DFT results

When a free-standing (001) film of 6 cation layers cut from polar orthorhombic (Pca21) ZrO2 (polar axis c, 1×2 cell, with 2 × (OH⁻ added on the positive face and H⁺ added on the negative face), doped with 1 La for Zr and 1 F for O per 53 Å² cell, dopants in the outermost cation layer at the polarization's negative face) is calculated with LDA on r2SCAN+rVV10 geometries (remark: not checked against measurements), the solution energy (taking up hexagonal La2O3 and HF and giving off monoclinic ZrO2 and H2O) is -2.783 eV per La.
We ran LDA on PBEsol geometries on Ni45Al30C25 (amorphous) (melted and then quenched) (remark: some light atoms bonded to each other; not fully relaxed; a learned potential made the glass) and found that its density of states at the Fermi level is 0.35 states/(eV atom).
When the vacancy-nitrogen pair (VP–NP) in cubic indium(III) phosphide (space group F-43m) (charge -1, C1 symmetry, atom: the defect's N, with 4 In as neighbours) is calculated with r²SCAN, the single-atom (Einstein) wavenumber (stiffest axis, with all other atoms held) is 446 cm-1, the single-atom (Einstein) wavenumber (middle axis, with all other atoms held) is 432 cm-1 and the single-atom (Einstein) wavenumber (softest axis, with all other atoms held) is 384 cm-1.
We ran PBE0-D3(BJ)//ωB97X-D3(BJ) on Al(NH2)2F + NH3 → Al(NH2)3 + HF (gas-phase protonolysis) and found that its reaction enthalpy at 298 K is 100.3 kJ/mol.